Calculated properties

Crystal  Space group  Case  Theory  Result
Bi12HfO20  I23, #197  +3.6% biaxial strain parallel to (001)  DFT (PBEsol)  hole effective mass m_h* harmonically averaged over directions 1.169 m₀; strain energy per atom 14.70 meV/atom; average in-plane stress (σ_xx + σ_yy)/2 (tensile > 0) 4.001 GPa
Cu4Ga  I4/m, #87  -  DFT (PBEsol)  density of electronic states g(E) within roughly 0.2 eV on either side of the Fermi level 0.302 states/eV per atom